Simulation summary

Calculations on ZrNb5C4 (space group C2/m) with r2SCAN yield an elastic constant (C11) of 392 GPa, an elastic constant (C12) of 127 GPa, an elastic constant (C13) of 163 GPa, an elastic constant (C22) of 435 GPa, an elastic constant (C23) of 147 GPa and an elastic constant (C33) of 371 GPa. With r2SCAN, we obtain for IrMo3B3 (space group Cmcm) a formation energy of -0.44 eV/atom. Calculations on ZnAu6Cu5 (space group P2/m) with r2SCAN yield a states at the Fermi level of 0.29 per eV per atom. With r2SCAN+rVV10 shifted to the HSE06 gap, we obtain for Bi2DyRb3Te6 (space group C2/m) (remark: 4f levels left out) a calculated onset above band gap of 0.20 eV, an onset of direct absorption at 10 per μm of 2.51 eV, a direct absorption at 589 nm of 0.00 per μm and an efficiency of an ideal solar cell 0.5 μm thick by direct absorption of 12.4 %.